DFT results

DFT-PBEsol predicts that L12 YAl3 (Pm-3m) has a mean atomic volume of 18.8 A^3/atom.
PET-OMat-S (machine-learned potential) gives LiInAuSn (F-43m) (remark: without LO-TO splitting) a maximum zone-center phonon frequency (no LO-TO splitting) of 209 cm^-1.
WC predicts that rock salt SnSb (remark: doubtful: the k-mesh, or the interpolation on it, may be too coarse) has a near-Fermi-level density of states (DOS, window half-width ≈ 0.2 eV) of 0.482 states/eV per atom and a ⟨vF⟩ of 13.03 10⁵ m/s.
DFT-PBE gives a sheet of WTe2 a calculated min. direct gap of 1.062 eV.
DFT (r2SCAN) predicts that monoclinic VTiWNbO8 (#8) (remark: doubtful: it includes the strain energy of another functional's geometry) has a ΔEf of -2.64 eV atom⁻¹.
DFT-PBEsol gives an isolated sheet of ordered Sn0.5Ge0.5Se2 (-1.2% biaxial strain in its plane) an ionization energy of 5.60 eV.
DFT (LDA) gives InGa2SbAs2 (P3m1) a softest optical mode frequency at q = 0 (negative if unstable) of 40.28 cm^-1.
hybrid DFT (HSE06) gives tetragonal Ti2SnBa3O9 (#123) (at 8 GPa) a calculated energy band gap of 3.32 eV.